DFT results

Sc,Ta-codoped polar orthorhombic Hf₀.₅Zr₀.₅O₂ (Pca2₁) with 12.5% Sc and 12.5% Ta on the cation sites (stress-free, single Hf₁₂Zr₁₂Sc₄Ta₄O₆₄ special quasirandom structure, collective polarization reversal through the nonpolar tetragonal intermediate) was studied in r2SCAN+rVV10 (remark: this method missed its lab check; real films switch at far lower fields), where its intrinsic coercive field for forward switching, from the steepest slope of the energy path equals 13.9 MV/cm and its homogeneous-switching coercive field from the path's steepest slope, backward equals 18.0 MV/cm. Within r2SCAN+rVV10, vacancy-compensated Ga-doped Pca2₁ Hf₀.₅Zr₀.₅O₂, Ga on 6.25% of cation sites and vacancies on 1.56% of O sites (biaxially strained (+2%) (111) film, single Hf₁₅Zr₁₅Ga₂O₆₃ SQS, coherent polarization reversal, O-crossing path through Pbcm (cation planes traversed)) (remark: this method missed its lab check; real films switch at far lower fields) is found to have an intrinsic coercive field for forward switching, from the steepest slope of the energy path of 16.0 MV/cm and a homogeneous-switching coercive field from the path's steepest slope, backward of 15.4 MV/cm. polar o-phase (Pca21) Hf₀.₅Zr₀.₅O₂ containing uncompensated O vacancies at a site concentration of 1.56% ((001)-oriented film at -2% epitaxial strain, biaxial, one Hf₁₆Zr₁₆O₆₃ special quasirandom structure, uniform switching in which polar layers become spacers and vice versa) was studied in DFT (PBEsol) (remark: the same calculation in r2SCAN+rVV10 missed its lab check; real films switch at far lower fields), where its intrinsic coercive field for forward switching, from the steepest slope of the energy path equals 14.7 MV/cm and its homogeneous-switching coercive field from the path's steepest slope, backward equals 12.6 MV/cm. vacancy-compensated Be-doped Pca2₁ Hf₀.₅Zr₀.₅O₂, Be on 3.12% of cation sites and vacancies on 1.56% of O sites (stress-free, single Zr₁₆Hf₁₅BeO₆₃ special quasirandom structure, collective polarization reversal through the nonpolar tetragonal intermediate) was studied in DFT (LDA) (remark: the same calculation in r2SCAN+rVV10 missed its lab check; real films switch at far lower fields), where its intrinsic coercive field for forward switching, from the steepest slope of the energy path equals 12.3 MV/cm and its homogeneous-switching coercive field from the path's steepest slope, backward equals 9.3 MV/cm. Within DFT (LDA), vacancy-compensated Y-doped Pca2₁ Hf₀.₅Zr₀.₅O₂, Y on 6.25% of cation sites and vacancies on 1.56% of O sites (-1% biaxially strained (001) film, disorder represented by a single Hf₁₅Zr₁₅Y₂O₆₃ SQS, concerted polarization flip along the tetragonal pathway) (remark: the same calculation in r2SCAN+rVV10 missed its lab check; real films switch at far lower fields) is found to have an intrinsic coercive field for forward switching, from the steepest slope of the energy path of 9.2 MV/cm and a homogeneous-switching coercive field from the path's steepest slope, backward of 6.7 MV/cm. polar orthorhombic ZrO₂ (space group 29) with a cation-site Ge fraction of 6.25% (+1% biaxially strained (001) film, disorder represented by a single Zr₃₀Ge₂O₆₄ SQS, concerted polarization flip along the tetragonal pathway) was studied in r2SCAN+rVV10 (remark: this method missed its lab check; the tetragonal structure is distorted; real films switch at far lower fields), where its intrinsic coercive field for forward switching, from the steepest slope of the energy path equals 7.2 MV/cm and its homogeneous-switching coercive field from the path's steepest slope, backward equals 6.5 MV/cm. Within DFT (LDA), Al,Ga-codoped polar orthorhombic (Pca2_1) Hf₀.₅Zr₀.₅O₂ with Al on 3.12% and Ga on 3.12% of the cation sites and compensating vacancies on 1.56% of the O sites (stress-free, single Hf₁₅Zr₁₅AlGaO₆₃ special quasirandom structure, collective polarization reversal through the nonpolar tetragonal intermediate) (remark: the same calculation in r2SCAN+rVV10 missed its lab check; the tetragonal structure is distorted; real films switch at far lower fields) is found to have an intrinsic coercive field for forward switching, from the steepest slope of the energy path of 8.3 MV/cm and a homogeneous-switching coercive field from the path's steepest slope, backward of 5.2 MV/cm. wurtzite GaN with 50% Sc on the cation sublattice (-2% biaxially strained (0001) film, disorder represented by a single Ga₂₄Sc₂₄N₄₈ SQS, concerted polarization flip through the flat-layered hexagonal structure) was studied in DFT (r2SCAN) (remark: the same calculation in r2SCAN+rVV10 missed its lab check; real films switch at far lower fields), where its intrinsic coercive field for forward switching, from the steepest slope of the energy path equals 23.6 MV/cm and its homogeneous-switching coercive field from the path's steepest slope, backward equals 23.3 MV/cm. Within DFT (r2SCAN), vacancy-compensated Gd-doped Pca2₁ Hf₀.₅Zr₀.₅O₂, Gd on 6.25% of cation sites and vacancies on 1.56% of O sites (+1% biaxially strained (111) film, disorder represented by a single Hf₁₅Zr₁₅Gd₂O₆₃ SQS, concerted polarization flip along the tetragonal pathway) (remark: the same calculation in r2SCAN+rVV10 missed its lab check; the tetragonal structure is distorted; real films switch at far lower fields) is found to have an intrinsic coercive field for forward switching, from the steepest slope of the energy path of 14.2 MV/cm and a homogeneous-switching coercive field from the path's steepest slope, backward of 9.8 MV/cm. Within DFT (PBEsol), Gd,Sc-codoped polar orthorhombic (Pca2_1) Hf₀.₅Zr₀.₅O₂ with Gd on 3.12% and Sc on 3.12% of the cation sites and compensating vacancies on 1.56% of the O sites (stress-free, single Hf₁₅Zr₁₅GdScO₆₃ special quasirandom structure, collective polarization reversal through the nonpolar tetragonal intermediate) (remark: the same calculation in r2SCAN+rVV10 missed its lab check; real films switch at far lower fields) is found to have an intrinsic coercive field for forward switching, from the steepest slope of the energy path of 9.2 MV/cm and a homogeneous-switching coercive field from the path's steepest slope, backward of 8.3 MV/cm. Within r2SCAN+rVV10, Sc,Ta-codoped polar orthorhombic ZrO₂ (Pca2₁) with 12.5% Sc and 12.5% Ta on the cation sites (unstressed, one Zr₂₄Sc₄Ta₄O₆₄ SQS, uniform polarization inversion, SA-type oxygen displacement across the cation planes, Pbcm structure on the path) (remark: this method missed its lab check; real films switch at far lower fields) is found to have an intrinsic coercive field for forward switching, from the steepest slope of the energy path of 15.4 MV/cm and a homogeneous-switching coercive field from the path's steepest slope, backward of 14.5 MV/cm. polar orthorhombic Hf₀.₅Zr₀.₅O₂ (space group 29) with a cation-site Sn fraction of 12.5% (zero stress, single Hf₁₄Zr₁₄Sn₄O₆₄ SQS cell, homogeneous polarization switching with polar and spacer layers interchanged) was studied in DFT (r2SCAN) (remark: the same calculation in r2SCAN+rVV10 missed its lab check; real films switch at far lower fields), where its intrinsic coercive field for forward switching, from the steepest slope of the energy path equals 10.9 MV/cm and its homogeneous-switching coercive field from the path's steepest slope, backward equals 12.1 MV/cm.